r2SCAN+rVV10 run on InMe3 adsorbed on bare θ-TaN(0001), ending in Ta, molecularly adsorbed at 1.12 per nm² (remark: the surface is metastable, as it has a lower form; at best metastable, as a reacted form is lower in r2SCAN+rVV10) finished: min. d(C–Ta), adsorbate C to surface Ta = 2.77 Å, min. d(H–Ta), adsorbate H to surface Ta = 2.30 Å, largest Δr(C–H) upon adsorption = 0.026 Å, largest Δr(In–C) upon adsorption = -0.018 Å